Q: What does r2SCAN+SOC give for a (100) slab of lanthanum zinc gallium germanide (LaZn₂GaGe) (space group Imm2, orthorhombic) (8.5 Å slab) (remark: doubtful: it includes the strain energy of another functional's geometry)?
A: The γ_surf is 1.01 J m⁻².